Computed values

Task: estimate the PET-MAD-S 1.6 (machine-learned potential) result for B4P2AsSb (space group Pmm2).
Answer: isotropic shear modulus μ (Hill approximation) 123.3 GPa, Young's modulus (Voigt–Reuss–Hill average) 287.0 GPa, νH 0.164, HV (empirical estimate) 18.62 GPa, longitudinal sound speed in the polycrystalline material 8.154 km/s and vt (polycrystal) 5.171 km/s